Computed values

When Zn at an interstitial site (Zn_i) in 3C-SiC (charge +2, no free-carrier scattering) is calculated with HSE06 (partly with r²SCAN force constants) + T-matrix and Boltzmann transport (remark: the same calculation in r2SCAN missed its lab check on dopants that give free carriers; the defect's scattering is probably a little low; may not be converged in the phonon mesh), the defect concentration nd that lowers κL by 10% at 300 K is 2.3e+18 cm^-3 and the defect concentration nd that lowers κL by 50% at 300 K is 4.8e+19 cm^-3.